Computed values

Formula; System; Method; Remark; Result
a-SiO2 with an OH site density of 4.1 sites/nm²; "reaction O-H* + Ru(tmm)(CO)3 → O-Ru(CO)3(tmm·H)* (Ru(tmm)(CO)3 = tricarbonyl(trimethylenemethane)ruthenium) at a full inhibitor layer of tris(dimethylamino)(methyl)silane (bound by SiMe(NMe2)3 + H* → SiC5H15N2* + C2H7N; 1.4 per nm²), less one molecule per cell,, 1.45 nm² periodic slab model"; HSE06-D3(BJ)//r²SCAN+rVV10; "not checked against measurements; one patch of a glass that a learned potential made; the slab has a lower form"; "transition-state energy (relative to the separated reactants) 0.31 eV; activation barrier (from the adsorbed state) 1.16 eV; shift of the transition-state energy by the inhibitor (inhibited less uninhibited surface, each at its best site) 0.20 eV; reaction energy (from the separated reactants to the adsorbed products) -1.18 eV"
a-HfO2 with an OH site density of 6.7 sites/nm²; "reaction O-H* + HfCp2Me2 → O-Hf(C5H5)2Me* + CH4 (HfCp2Me2 = bis(cyclopentadienyl)dimethylhafnium) at a full inhibitor layer of trimethoxy(propyl)silane (bound by Si(nPr)(OMe)3 + H* → SiC5H13O2* + CH4O; 2.5 per nm²), less one molecule per cell,, 1.19 nm² periodic slab model"; rev-vdW-DF2//r²SCAN+rVV10; "not checked against measurements; one patch of a glass that a learned potential made"; "transition-state energy (relative to the separated reactants) 0.56 eV; activation barrier (from the adsorbed state) 1.48 eV; shift of the transition-state energy by the inhibitor (inhibited less uninhibited surface, each at its best site) 0.83 eV; reaction energy (from the separated reactants to the adsorbed products) -1.40 eV; reaction energy (from the separated reactants to the separated products) -1.59 eV"
bare W(110) surface; "reaction Hf(MeCp)2Me(OMe) → C14H19HfO* + H* (by C-H scission; Hf(MeCp)2Me(OMe) = methoxo(methyl)bis(methylcyclopentadienyl)hafnium) at a full inhibitor layer of butanal (bound by butanal → C4H7O* + ½ H2; 4.0 per nm²), 1.48 nm² periodic slab model"; optB88-vdW//r²SCAN+rVV10; not checked against measurements; "transition-state energy (relative to the separated reactants) 1.10 eV; activation barrier (from the adsorbed state) 2.05 eV; shift of the transition-state energy by the inhibitor (inhibited less uninhibited surface, each at its best site) 3.34 eV"
a-Al2O3 with an OH site density of 7.2 sites/nm²; "reaction O-H* + MoO2Cl2 → O-MoO2Cl* + HCl at a full inhibitor layer of trichloro(propyl)silane (bound by Si(nPr)Cl3 + H* → SiC3H7Cl2* + HCl; 2.7 per nm²), 1.11 nm² periodic slab model"; HSE06-D3(BJ)//r²SCAN+rVV10; "not checked against measurements; from a constrained structure, not a true saddle; one patch of a glass that a learned potential made; the slab has a lower form"; "transition-state energy (relative to the separated reactants) 0.30 eV; activation barrier (from the adsorbed state) 1.19 eV"
bare Ru(0001); "reaction RuO4 → RuO3* + O* at a full inhibitor layer of thiophene (bound by thiophene → C4H4S*; 2.5 per nm²), less one molecule per cell,, 1.57 nm² cell"; optB88-vdW//r²SCAN+rVV10; "not checked against measurements; an unconfirmed saddle; other bonds change too"; "transition-state energy (relative to the separated reactants) -3.73 eV; shift of the transition-state energy by the inhibitor (inhibited less uninhibited surface, each at its best site) 0.83 eV"
amorphous Si3N4 with 4.3 NH2 and 4.3 NH per nm²; "reaction N-H* + Ru(EtCp)2 → N-Ru(EtCp)* + EtCpH (Ru(EtCp)2 = bis(ethylcyclopentadienyl)ruthenium) at a full inhibitor layer of benzotriazole (bound by benzotriazole + NH2* → C6H4N3* + NH3; 3.4 per nm²), 1.16 nm² cell"; r²SCAN+rVV10; "not checked against measurements; a structure isn't fully relaxed; from a constrained structure, not a true saddle; its edge-sharing tetrahedra may be unusually reactive; one patch of a glass that a learned potential made; the slab has a lower form"; "transition-state energy (relative to the separated reactants) 5.82 eV; activation barrier (from the adsorbed state) 6.52 eV; shift of the transition-state energy by the inhibitor (inhibited less uninhibited surface, each at its best site) 4.20 eV"
hydroxylated m-ZrO2(-111) surface (4.5 bridging OH/nm²); "reaction [C4H8O]H* + MoO2Cl2 → [C4H8O]MoOCl2(OH)* at a full inhibitor layer of butanal (bound by butanal + H* → C4H9O*; 3.0 per nm²), less one molecule per cell,, 1.33 nm² periodic slab model"; rev-vdW-DF2//r²SCAN+rVV10; not checked against measurements; "transition-state energy (relative to the separated reactants) 0.25 eV; activation barrier (from the adsorbed state) 2.13 eV; reaction energy (from the separated reactants to the adsorbed products) 0.05 eV"
bare Mo(110) surface; "reaction Mo(C6H6)2 → C12H11Mo* + H* (by C-H scission) at a full inhibitor layer of acetic acid (bound by AcOH → C2H3O* + O* + ½ H2; 3.9 per nm²), less one molecule per cell,, 1.54 nm² periodic slab model"; rev-vdW-DF2//r²SCAN+rVV10; "not checked against measurements; a spectator ligand has slipped on or left its metal; a structure isn't fully relaxed; an unconfirmed saddle; the inhibitors move aside, over an unknown barrier"; "transition-state energy (relative to the separated reactants) -0.86 eV; shift of the transition-state energy by the inhibitor (inhibited less uninhibited surface, each at its best site) 2.07 eV"